1. MoS8WZr2 (Pm, no. 6), Ta-for-Zr substitution (site 2 of 2), 1 in 8: HSE06+D3(BJ) (remark: doubtful: it includes the strain energy of another functional's geometry) substitutional energy 0.57 eV
2. Fe13Ge3 (Pm-3m), Cr substituting for Fe (site 2 of 4), 1 in 26: DFT (PBEsol) (remark: doubtful) substitutional energy -0.09 eV
3. δ-Pd2Al3 (P-3m1), Tl substituting for Al (11-fold site), 1 in 27: r2SCAN meta-GGA substitutional energy 1.66 eV
4. ilmenite nickel(II) titanate, As-for-Ni substitution, 1 in 8: HSE06 hybrid DFT (remark: not the ground state; doubtful: it includes the strain energy of another functional's geometry) substitutional energy 4.02 eV
5. wurtzstannite Cu2GeHgS4, Sn-for-Ge substitution, 1 in 4: DFT (PBEsol) substitutional energy 0.09 eV
6. Ni4Pd3PtSi8 (Pm, no. 6), Al-for-Ni substitution (10-fold site), 1 in 8: SevenNet-l3i5 (machine-learned potential) substitutional energy 1.37 eV
7. Sr4SbP2 (I-42d), Ge substituting for Sb, 1 in 4: SevenNet-l3i5 (machine-learned potential) substitutional energy 1.59 eV
8. Au4InBiSb2 (I4/mmm), Pb substituting for Bi, 1 in 4: PET-OMAD-S (machine-learned potential) substitutional energy 0.04 eV
9. LaAg4Zn (F-43m), Au substituting for Ag, 1 in 16: r2SCAN meta-GGA substitutional energy -0.60 eV
10. AsGa7P6 (R3, no. 146), Cd-for-Ga substitution (site 3 of 3), 1 in 14: r2SCAN meta-GGA substitutional energy 1.71 eV
11. Al2CaCu4Hf (P-6m2, no. 187), Mo-for-Hf substitution, 1 in 4: r2SCAN meta-GGA substitutional energy 1.77 eV
12. AsS2Sc3 (P-3m1, no. 164), Si-for-As substitution, 1 in 4: r2SCAN meta-GGA substitutional energy 1.65 eV